According to r²SCAN, a Zn atom (bonded to 4 O; 3.45 Å from the defect) at an O vacancy (charge +2; the missing O was bonded to 4 Zn; nearest metals Zn at 2.1 Å, Zn at 2.4 Å, Zn at 2.5 Å, Zn at 3.1 Å and Zn at 3.2 Å) in amorphous ternary oxide containing indium and zinc in a mole ratio of 1 to 5 (remark: not checked against measurements; a learned potential made the glass; includes a lasting rearrangement of the glass; without the cell's charged background, about 0.2 eV higher per unit of positive charge; with the core hole its sign may differ) has a Zn 1s BE shift (initial state only) vs. mean Zn BE of the defect-free film of 0.17 eV and an initial-state Zn 1s core-level binding energy shift relative to the same atom in the defect-free structure of 0.09 eV.